First-principles data

C12H8Br2O4S2 in C2/c; r2SCAN+rVV10; quadrupole coupling size (Br): 592 MHz; highest NQR line (Br): 296 MHz
LaInCl4 in Pnma; r2SCAN+rVV10; quadrupole coupling size (In): 25.4 MHz; highest NQR line (In): 3.99 MHz
C12H12GdNaO12 in C2221; r2SCAN+rVV10; quadrupole coupling size (Gd): 225 MHz; highest NQR line (Gd): 125 MHz
Gd2IrAl4Ge2 in I4/mmm; DFT-r2SCAN; quadrupole coupling size (Al): 15.8 MHz; highest NQR line (Al): 4.24 MHz
BiGeTe3 in P-31m; r2SCAN+rVV10; quadrupole coupling size (Ge): 20.8 MHz; highest NQR line (Ge): 3.46 MHz; field gradient Vzz (Te): 37.4 ×10²¹ V/m²; field gradient's asymmetry (Te): 0.23
RbBeBr3 in C2/m; r2SCAN+rVV10; quadrupole coupling size (Be): 0.256 MHz; highest NQR line (Be): 0.143 MHz
Lu2CoAl3 in P63/mmc; DFT-r2SCAN; quadrupole coupling size (Co): 20.3 MHz; highest NQR line (Co): 3.94 MHz; field gradient Vzz (Al): -1.63 ×10²¹ V/m²; field gradient's asymmetry (Al): 0.26; quadrupole coupling size (Al): 5.78 MHz; highest NQR line (Al): 1.71 MHz
CuAsTe in C2/m; DFT-r2SCAN; quadrupole coupling size (As): 77.9 MHz; highest NQR line (As): 39.1 MHz; field gradient Vzz (Te): 52.2 ×10²¹ V/m²; field gradient's asymmetry (Te): 0.07
KNbOBr2Cl2 in C2; r2SCAN+rVV10; quadrupole coupling size (Nb): 103 MHz; highest NQR line (Nb): 17.0 MHz; field gradient Vzz (O): -1.80 ×10²¹ V/m²; field gradient's asymmetry (O): 0.52; quadrupole coupling size (O): 1.12 MHz; highest NQR line (O): 0.319 MHz
Tl2(SH)Br in P21/m; r2SCAN+rVV10; quadrupole coupling size (S): 25.2 MHz; highest NQR line (S): 12.6 MHz; field gradient Vzz (Br): 6.19 ×10²¹ V/m²; field gradient's asymmetry (Br): 0.50; quadrupole coupling size (Br): 46.2 MHz; highest NQR line (Br): 24.1 MHz
ZnAs2O4 in P42/mbc; DFT-r2SCAN; quadrupole coupling size (As): 213 MHz; highest NQR line (As): 107 MHz
LaRh5Ge2 in Immm; DFT-r2SCAN; quadrupole coupling size (Ge): 34.6 MHz; highest NQR line (Ge): 5.68 MHz
SrZnOS in Pnma; DFT-r2SCAN; quadrupole coupling size (Zn): 17.4 MHz; highest NQR line (Zn): 5.10 MHz; field gradient Vzz (O): 6.69 ×10²¹ V/m²; field gradient's asymmetry (O): 0.63; quadrupole coupling size (O): 4.14 MHz; highest NQR line (O): 1.17 MHz
BiCrO3 in R3c; r2SCAN+U; quadrupole coupling size (Cr): 1.70 MHz; highest NQR line (Cr): 0.849 MHz; field gradient Vzz (O): -3.33 ×10²¹ V/m²; field gradient's asymmetry (O): 0.58; quadrupole coupling size (O): 2.06 MHz; highest NQR line (O): 0.584 MHz
Mg2IrZn3 in R-3m; DFT-r2SCAN; quadrupole coupling size (Zn): 31.9 MHz; highest NQR line (Zn): 9.53 MHz
C6H8ClNO2 in P-1; r2SCAN+rVV10; quadrupole coupling size (Cl): 6.91 MHz; highest NQR line (Cl): 3.98 MHz